compound	space group	case	method	result	experimental value
Na<sub>2</sub>MgSnSSe<sub>3</sub>	Cm	-	PET-OMAD-S (machine-learned potential)	Voigt–Reuss–Hill shear modulus 5.74 GPa; aggregate Young's modulus Y (VRH) 16.18 GPa; isotropic Poisson ratio (VRH) 0.408; v<sub>L</sub> (polycrystal) 3.343 km s⁻¹; transverse elastic wave velocity in the polycrystal 1.315 km s⁻¹; θ<sub>D</sub> from elastic constants 145.1 K	-
PuAu<sub>5</sub>	P6/mmm	-	PBEsol+SOC	total magnetic moment per atom 0.88 μB per atom	-
CrCo<sub>3</sub>S<sub>6</sub>	R-3	-	PBEsol	atomic volume 14.1 Å³ per atom	-
ZrMnPd6	P4/mmm	on the lattice of TaMnPd6	LDA	DOS near E<sub>F</sub> (about ±0.2 eV) 0.559 states/eV per atom; DOS spin polarization near E<sub>F</sub> 7.93 %; max. atomic spin moment m<sub>s</sub> 3.648 μ_B	-
GaAl<sub>2</sub>C	P6<sub>3</sub>/mmc	-	MACE-MPA-0 (machine-learned potential)	elastic modulus C<sub>44</sub> 14.60 GPa; isotropic Poisson ratio (VRH) 0.310	-
Fe<sub>2</sub>C	I4/mcm	P = 12 GPa	r²SCAN	total magnetic moment per atom 1.45 μB per atom	Fe2C (ε) at ambient pressure: saturation moment per atom = 1.15 μB
LaTeSe₂O	No. 129	-	SCAN	calculated E<sub>g</sub> 0.00 eV	-
W<sub>2</sub>IrPt	Pmmm	-	RPA@r²SCAN	formation energy -0.25 eV/atom	-